First-principles data

Ti3N [P6322] | MACE-MPA-0 (machine-learned potential) (remark: without LO-TO splitting) | highest Γ-point phonon frequency 517 cm-1
PbAg2Se2Te [Cmc21] | DFT-r2SCAN (remark: without LO-TO splitting) | highest Γ-point phonon frequency 192 cm-1